Simulation summary

[r2SCAN meta-GGA] tetragonal Ca2PdSn8 in P4/mmm, tetragonal: shear modulus = 19.8 GPa, Young's modulus = 53.1 GPa, Poisson ratio = 0.34, density = 6.68 g/cm³, hydrostatic bulk modulus = 55.0 GPa, universal anisotropy index = 0.08